DFT results

| Crystal | Space group | System | Method | Result |
|---|---|---|---|---|
| cubic HfZrMoIr | F4̄3m | - | BEEF-vdW | elastic stiffness constant C44 71.20 GPa; isotropically averaged Drude plasma energy 5.237 eV; direction-averaged ρλ 8.772 10⁻¹⁶ Ω m²; Hill-averaged Poisson ratio 0.302; longitudinal sound velocity v_l (polycrystalline) 4.764 km s⁻¹; transverse sound velocity v_t of the polycrystalline aggregate 2.536 km s⁻¹ |
| hexagonal CoGeN₂ | P6₃/mmc | - | HSE06 | minimum optical phonon frequency ω_min at the Γ point (imaginary modes negative) 77.72 1/cm |
| alpha-Ti | P6₃/mmc | - | LDA | near-Fermi-level density of states (DOS, window half-width ≈ 0.4 eV) 1.294 states/eV per atom |
| InAlSb2 | R3m | - | HSE06 | mean atomic volume 32 Å3/atom |
| tetragonal LaNb₂Ru₃ | P4/mmm | under biaxial strain of +2.4% in the (100) plane | HSE06 | computed VBM–CBM gap 0.0 eV |
| tetragonal CdSnSe₂ | P4/mmm | - | WC | ΔH_f -0.5 eV atom⁻¹ |
| Be2SSe | I-42d | - | PBEsol | minimum optical phonon frequency ω_min at the Γ point (imaginary modes negative) 156.7 1/cm; mean electronic dielectric constant ε_∞ 5.799; directionally averaged lattice thermal conductivity κ_L at 300 K 58.06 W/m·K; κ_L (⊥ c, 300 K) 56.59 W/m·K; phonon thermal conductivity along the c-axis at 300 K 60.99 W/m·K; average κ_L at 300 K (isotopically pure) 74.77 W/m·K |
| monoclinic Sc₃CoCu₂ | P2/m | - | HSE06 | computed VBM–CBM gap 0.0 eV |
| cubic TaIrSi | F4̄3m | - | PBEsol on HSE06 bands+SOC | directionally averaged electron mobility at 300 K 605.8 cm²/Vs; μ_h (300 K, directional average) 104.1 cm²/Vs |
| tetragonal ordered In₂As₀.₅P₀.₅Bi | I4̄ | under biaxial strain of +1.5% in the (001) plane | PET-MAD-S 1.6 (machine-learned potential) | E_strain 2.650 meV atom⁻¹; mean biaxial stress (tension positive) 0.866 GPa |
| monoclinic V₃Zn₆Al₂Ga | C2/m | (001) in-plane biaxial strain of -2.25%, no out-of-plane cell relaxation | r2SCAN | near-Fermi-level density of states (DOS, window half-width ≈ 0.4 eV) 0.312 states/eV per atom; E_strain 15.34 meV atom⁻¹; mean biaxial stress (tension positive) -8.506 GPa |
| Hf2Rh6C | Fm-3m | - | HSE06 | computed VBM–CBM gap 0.0 eV |